Simulation summary

## α-cristobalite SiO2(101) with 4.9 single silanols per nm², band of the rock of CH3 bonded to N (the highest in wavenumber of 3 such; 3 modes per cell) at the reacting site after the step Zr-O-H* + Hf(NMe2)4 → Zr-O-Hf(NMe2)3* + HNMe2 (earlier: ZrCl4 binds at O-H and loses Cl as HCl, then H2O replaces the grafted group's Cl with OH, releasing HCl (three times)), 1.6 nm² cell
r2SCAN+rVV10 results
remark: such values missed their lab check in r2SCAN+rVV10; the product may have lower forms
harmonic wavenumber of the band's lowest mode: 1253 cm-1
harmonic wavenumber of the band's highest mode: 1282 cm-1